{"compound": "(010) monoclinic Ba2CoN2 surface", "space_group": "C2/m", "system": "11.2 Å film", "method": "HISS", "largest spin moment on one atom [μB]": 1.996}
{"compound": "orthorhombic Al5AsSe4", "space_group": "Immm", "method": "optB88-vdW", "formation energy [eV per atom]": -0.51}
{"compound": "Mn2CrCGe", "space_group": "I4/mcm", "system": "(100) surface, 10.4 Å film", "method": "SevenNet-l3i5 (machine-learned potential)", "surface energy [J/m²]": 1.69}
{"compound": "RhCo3", "space_group": "Pm-3m", "system": "(311) surface, 4.3 Å film", "method": "GGA-PBEsol", "surface energy [J/m²]": 2.72}
{"compound": "orthorhombic SbSc2Se", "space_group": "Pnma", "method": "r²SCAN+SOC", "density of states within about 0.4 eV of the Fermi level [states/eV per atom]": 0.497}
{"compound": "orthorhombic Al8Ga3La3", "space_group": "Immm", "system": "Si incorporated on the Ga sublattice (SiGa) (10-fold site), 1 in 9", "method": "LDA", "density of states within about 0.4 eV of the Fermi level [states/eV per atom]": 0.356}
{"compound": "hexagonal In2Se", "space_group": "P63/mmc", "system": "neutral In-site vacancy (VIn), 24-atom cell", "method": "HSE12s", "density of states within about 0.4 eV of the Fermi level [states/eV per atom]": 0.188}
{"compound": "trigonal HfMo2O8", "space_group": "P-3m1", "system": "sheet, 2 layers", "method": "rev-vdW-DF2", "ionization energy [eV]": 9.00}
{"compound": "hexagonal Co3Ti7", "space_group": "P63mc", "method": "LDA", "density of states within about 0.4 eV of the Fermi level [states/eV per atom]": 1.245}
{"compound": "InPt2Sc", "system": "(110) film, about 7 Å thick", "method": "HSE12s+SOC", "density of states within about 0.2 eV of the Fermi level [states/eV per atom]": 0.306}
{"compound": "(001) orthorhombic Nb2Sn3 surface", "space_group": "Cmce", "system": "10.6 Å film", "method": "GGA-PBEsol", "work function [eV]": 4.29}
{"compound": "monoclinic C2SiZr4", "space_group": "P21/m", "system": "neutral antisite Si on the C sublattice (SiC), 28-atom cell", "method": "HSE", "density of states within about 0.4 eV of the Fermi level [states/eV per atom]": 0.362}
{"compound": "trigonal HgIInTe", "space_group": "P3m1", "method": "rVV10", "elastic constant C44 [GPa]": 11.09, "Poisson's ratio (Hill average)": 0.303}
{"compound": "(100) orthorhombic AgGaS2 surface", "space_group": "Pmn21", "system": "7.8 Å film", "method": "r²SCAN", "surface energy [J/m²]": 0.24}
{"compound": "trigonal GeSb4Se7", "space_group": "P-3m1", "system": "Te incorporated on the Se sublattice (TeSe) (site 3 of 4), 1 in 28", "method": "MACE-MPA-0 (machine-learned potential)", "remark": "doubtful: it includes the strain energy of another functional's geometry", "substitution energy [eV]": 0.19}
{"compound": "(11-20) rhombohedral NbO3Sr surface", "space_group": "R-3c", "system": "11.4 Å film", "method": "HSE", "remark": "doubtful: it includes the strain energy of another functional's geometry", "surface energy [J/m²]": 1.34}
{"compound": "trigonal Ag3C6K2N6Na", "space_group": "P-31m", "system": "neutral K interstitial (K_i), 54-atom cell, from the pure elements", "method": "r²SCAN", "formation energy [eV]": -0.98}
{"compound": "(100) monoclinic Ir3Y surface", "space_group": "C2/m", "system": "12.9 Å film", "method": "vdW-DF-cx", "work function [eV]": 3.95}
{"compound": "Mg3La4Co2", "space_group": "P2/m", "system": "(110) surface, 6.6 Å film", "method": "GGA-PBEsol", "surface energy [J/m²]": 1.04}
{"compound": "orthorhombic Pb4S7Sn3", "space_group": "Imm2", "system": "neutral antisite Sn on the S sublattice (SnS) (site 3 of 7), 28-atom cell, from the pure elements", "method": "HSE", "remark": "doubtful: it includes the strain energy of another functional's geometry", "formation energy [eV]": 2.77}
{"compound": "trigonal H6K2Si", "system": "neutral K-site vacancy (VK), 54-atom cell", "method": "HSE", "remark": "doubtful: the moment doesn't fit the electron count, so bands are partly filled on this k-mesh", "theoretical widest gap near the Fermi level [eV]": 2.706, "theoretical gap between filled and empty levels [eV]": 0.000, "net spin moment of the cell [μB]": 0.502, "largest spin moment on one atom [μB]": 0.013}
{"compound": "AgGa2AsS2", "space_group": "F222", "method": "M06-SX", "theoretical band gap [eV]": 1.32}
{"compound": "(110) orthorhombic Ga2HfZn2 surface", "space_group": "Cmcm", "system": "7.6 Å film", "method": "optPBE-vdW", "work function [eV]": 4.16}
{"compound": "tetragonal InMg2PtSr", "space_group": "I4mm", "system": "Hg incorporated on the In sublattice (HgIn), 1 in 5", "method": "HSE", "substitution energy [eV]": -0.26}